1. Mn$_{3}$MoS$_{8}$ (manganese molybdenum sulfide) (space group R$\bar{3}$m): TM (remark: doubtful: it includes the strain energy of another functional's geometry) mixing energy relative to MnS$_{2}$ and MoS$_{2}$ in the R$\bar{3}$m structure 76.34 meV per atom
2. MnMoS4 (space group P2/m): DFT (LDA) (remark: doubtful: it includes the strain energy of another functional's geometry) mixing energy relative to MnS$_{2}$ and MoS$_{2}$ in the R$\bar{3}$m structure 105.0 meV per atom